Computed values

| Crystal | Symmetry | System | Method | Average deinsertion voltage V_av (100% of Na removed) [V] |
|---|---|---|---|---|
| NaTi2VO6 | C2/m | element: Na | r2SCAN+U | 2.29 |